Computed values

A neutral Si vacancy (site 3 of 6) in Si8C7Ge (Pmm2) (64-atom cell, from the pure elements) was studied in r2SCAN+SOC, where its ΔE$_f$ equals 5.55 eV.